First-principles data

| compound | case | method | remark | d(Ge_attacked–Ge_leaving) [angstrom] | distance between the attacked Ge and the attacking H of the molecule [angstrom] | distance between the attacking H of the molecule and the transferred H [angstrom] | distance between the leaving-group germanium and the transferring hydrogen [angstrom] |
|---|---|---|---|---|---|---|---|
| GeSe (amorphous) | reaction Ge-Ge + H2 → Ge-H + H-Ge of one molecule with one Ge-Ge bond, at one 2.72 Å bond picked as typical, with the attacked Ge bonded to 2 Se and 1 Ge, and the leaving Ge to 2 Se and 2 Ge at angles of 114°, 115° and 127° to the bond, in the product | r2SCAN+rVV10 | a learned potential made the glass | 3.53 | 1.68 | 2.38 | 1.57 |